| formula | symmetry | system | functional | calculated band gap [eV] |
|---|---|---|---|---|
| Ga$_{2}$NP | P3m1, no. 156 | -1.2% [0001] uniaxial strain | DFT (PBEsol) | 0.00 |